Within PBEsol, the (100) facet of ScRhAu2 (I-4m2, no. 119) (4.0 Å film) is found to have a calculated bandgap of 0.0 eV.
Within r²SCAN+rVV10, the Co_Cu defect (site 2 of 2) in BaCu3O4 (Cmmm, no. 65) (1 in 12) is found to have a substitutional energy of -0.5 eV.
CsCl-type TiCo was studied in r2SCAN, where its electronic density of states near the Fermi level (within about 0.4 eV) equals 0.642 states/eV per atom, its spin polarization around the Fermi energy equals 63.50 % and its maximum spin magnetic moment on a single atom equals 1.389 μB.
A sheet of Hf3SnSe6Te2 (Cm, no. 8) (1 layer) was studied in rVV10 (remark: doubtful), where its E_vac − EF equals 5.6 eV.